DFT results

Calculations on Mg-doped CuInSe$_2$ (10^18 cm⁻³) grown at 950 °C with an anion share of 1 and a Cu share of 1 with VASP (PBEsol with hybrid band edges) (remark: a lower limit) yield a log10 of the solubility limit in cm⁻³ of 21.50.